[MACE-MPA-0 (machine-learned potential)] VPtSi (F-43m, cubic): longitudinal speed of sound in a polycrystal = 5.099 km/s, transverse speed of sound in a polycrystal = 2.103 km/s, elastic Debye temperature = 280.4 K
[SevenNet-0 (machine-learned potential)] Zn3Mn (Pm-3m, cubic), at the lattice parameters of Ni3Mn: longitudinal speed of sound in a polycrystal = 5.890 km/s, transverse speed of sound in a polycrystal = 2.349 km/s, elastic Debye temperature = 353.4 K
[MACE-MPA-0 (machine-learned potential)] LiMg2Zn (Fm-3m, cubic): longitudinal speed of sound in a polycrystal = 4.840 km/s, transverse speed of sound in a polycrystal = 2.896 km/s, elastic Debye temperature = 364.0 K
[MACE-MPA-0 (machine-learned potential)] vacancy-ordered double perovskite Cs2PbCl6 (Fm-3m): longitudinal speed of sound in a polycrystal = 2.116 km/s, transverse speed of sound in a polycrystal = 1.216 km/s, elastic Debye temperature = 121.3 K
[PBE] PtSi (P63mc): longitudinal speed of sound in a polycrystal = 3.466 km/s, transverse speed of sound in a polycrystal = 1.010 km/s, elastic Debye temperature = 127.3 K
[PET-OMAD-S (machine-learned potential)] rock salt tin monosulfide (Fm-3m, cubic): longitudinal speed of sound in a polycrystal = 4.245 km/s, transverse speed of sound in a polycrystal = 2.178 km/s, elastic Debye temperature = 253.1 K [expt.: SnS (Pnma): longitudinal speed of sound 3715 m/s (ultrasonic pulse echo), transverse speed of sound 1701 m/s (ultrasonic pulse echo), Debye temperature 190 K (effective lattice temperature seen by Sn, high-temperature region, 119Sn Mössbauer recoil-free fraction)]
[PET-OMAD-S (machine-learned potential)] Pt3Ge (Pm-3m, cubic), at the lattice parameters of Pt3Sn: longitudinal speed of sound in a polycrystal = 3.411 km/s, transverse speed of sound in a polycrystal = 1.441 km/s, elastic Debye temperature = 192.3 K
[MACE-MPA-0 (machine-learned potential)] rock-salt CaO (Fm-3m): longitudinal speed of sound in a polycrystal = 7.926 km/s, transverse speed of sound in a polycrystal = 4.786 km/s, elastic Debye temperature = 652.0 K [expt.: longitudinal speed of sound 8.155 km/s (rock salt, 298 K, Hill average of single-crystal constants, ultrasonic pulse), transverse speed of sound 4.739 km/s (rock salt, 273 K, Hill average of single-crystal constants, ultrasonic pulse), Debye temperature 670 K (298 K, from elastic constants)]